Simulation summary

YbHBr (space group P4/nmm)
functional: r²SCAN
formation energy: -1.5 eV per atom

LuSc3(BO3)4 (space group R32)
functional: PBE
net magnetic moment: 0.0 μB per atom

RbScSnO4 (space group Pmn21)
functional: r²SCAN+rVV10
net magnetic moment: 0.0 μB per atom

Rb2PdSe6 (space group P-4)
functional: HSE06
computed band gap: 1.4 eV